First-principles data

1. aqueous cleavage of the Si-O bond of Si(OSi(OH)3)2(OH)-OSi(OH)3 (a cluster model of SiO2) by OH⁻, 1 M etchant, 3 more waters treated explicitly, associative channel: ωB97M-V/C-PCM//B3LYP-D4 (remark: this method missed its lab check; in ωB97M-V/SMD it lies below a neighboring minimum, so is no barrier from that side) Gibbs free energy of the first transition state (Si-O bond formation) relative to the separated reactants at 25 °C 9.2 kJ mol⁻¹, G_rel of the 2nd TS (H transfer, 25 °C, reference: reactants at infinite separation) 3.9 kJ mol⁻¹